{"compound": "Ta2Al3Pb", "space_group": "Fmmm, no. 69", "method": "DFT-HSE06", "bulk modulus B_0 [GPa]": 104}